We ran GGA-PBE on the neutral S<sub>Ge</sub> defect in Ge<sub>2</sub>HfS<sub>2</sub>Zr [P4mm, tetragonal] (vs. pure elements, 24 atoms/cell) and found that its formation energy E<sub>f</sub> is 0.24 eV.

When a neutral O vacancy (next to 1 Mg and 3 Zn) in MgZnO2 [Ima2] (32-atom cell, from the pure elements) is calculated with GGA-PBEsol, the formation energy E<sub>f</sub> is 4.33 eV.

We ran PET-OMat-S (machine-learned potential) on the neutral V<sub>Ge</sub> defect (site 1 of 2) in BaGe<sub>4</sub>Rh<sub>4</sub>Sr [C2/m, monoclinic] (vs. pure elements, 30 atoms/cell) and found that its formation energy E<sub>f</sub> is 2.41 eV.

We ran GGA-PBEsol on a neutral Co vacancy in Co [Fm-3m] (27-atom cell, from the pure elements) and found that its formation energy E<sub>f</sub> is 2.07 eV. In experiments on Co (fcc, Fm-3m), the vacancy formation energy is 1.25 eV (polycrystal, 833 to 1333 K, inferred from quenched-in internal friction, attribution to single vacancies uncertain, quenching).

We ran MACE-MPA-0 (machine-learned potential) on the neutral Sb<sub>S</sub> defect in a sheet of GeSSb<sub>2</sub>Te<sub>3</sub> (vs. pure elements, 28 atoms/cell) and found that its formation energy E<sub>f</sub> is 0.92 eV.

When the neutral V<sub>S</sub> defect (site 3 of 4) in Mo<sub>3</sub>S<sub>4</sub>Se<sub>4</sub>W [Cm, monoclinic] (vs. pure elements, 24 atoms/cell) is calculated with PBE+D3(BJ), the formation energy E<sub>f</sub> is 3.44 eV.

We ran MACE-MPA-0+D3(BJ) (machine-learned potential) on a neutral O interstitial in Sc3In2N5 [C2/m] (30-atom cell, from the pure elements) and found that its formation energy E<sub>f</sub> is 0.79 eV.

We ran DFT-LDA on the neutral V<sub>Si</sub> defect (next to 4 Ge) in CGeSi<sub>2</sub> [P3m1, trigonal] (vs. pure elements, 32 atoms/cell) (remark: doubtful: it includes the strain energy of another functional's geometry) and found that its formation energy E<sub>f</sub> is -0.90 eV.

We ran vdW-DF on a neutral Al-on-Ga antisite (site 2 of 2) in Ga2AlAs3 [P3m1] (24-atom cell, from the pure elements) (remark: doubtful: it includes the strain energy of another functional's geometry) and found that its formation energy E<sub>f</sub> is -0.56 eV.

We ran GGA-PBEsol on the neutral Sn<sub>Si</sub> defect in Ge<sub>3</sub>SiSn<sub>2</sub> [P3m1, trigonal] (vs. pure elements, 24 atoms/cell) and found that its formation energy E<sub>f</sub> is 0.17 eV.

When the neutral C<sub>i</sub> defect in CoNiSi<sub>4</sub> [P4/mmm, tetragonal] (vs. pure elements, 24 atoms/cell) is calculated with GGA-PBEsol, the formation energy E<sub>f</sub> is 4.16 eV.

When the neutral Cu<sub>Al</sub> defect in Al<sub>2</sub>Cu [P-3m1, trigonal] (27-atom supercell, Al-rich conditions) is calculated with LAK (remark: doubtful: it includes the strain energy of another functional's geometry), the formation energy E<sub>f</sub> is 0.31 eV.